Computed values

Crystal  Space group  Case  Method  Remark  Isotropic ⁶⁹Ga hyperfine coupling a [MHz]  Axial ⁶⁹Ga hyperfine coupling b (A∥ = a + 2b) [MHz]
wurtzite GaN  P63mc  Ge on Ga's site next to a vacancy of Ga, charge +1, spin 3/2, about C1 symmetry, nucleus: Ga with 4 N at 1.93 to 1.94 Å, 1.94 Å from the atom with the most spin  PBEsol on HSE06 geometries  the ground state is unsure; the isotropic part lacks core polarization  -29.3  1.10
beta-gallium oxide  -  pair made of a Ge-on-Ga substitution and a vacant Ga site, charge -1, spin 1/2, on the Ga site with 4 O at a mean 1.84 Å and the Ga site with 4 O at a mean 1.84 Å, about Cs symmetry, nucleus: Ga with 6 O at 1.91 to 2.12 Å, 2.01 Å from the atom with the most spin  HSE06  this charge is never the stable one; the isotropic part lacks core polarization  -79.2  0.72
InGaZnO4  P2/m  Li on Zn's site next to interstitial H, Ga and Zn ordered in rows, charge +1, spin 1/2, about C1 symmetry, nucleus: Ga with 5 O at 1.85 to 2.11 Å, 1.97 Å from the atom with the most spin  HSE06  the isotropic part lacks core polarization  -62.4  -1.04
gallium arsenide  -  pair made of a vacant Ga site and an interstitial H atom, charge 0, spin 1, about Cs symmetry, nucleus: Ga with 4 As at 2.45 to 2.47 Å, 2.45 Å from the atom with the most spin, mean of 2 alike  DD-PBE0 on HSE06 geometries  the ground state is unsure; rough, as it's sensitive to the k-mesh; the isotropic part lacks core polarization  -13.5  3.19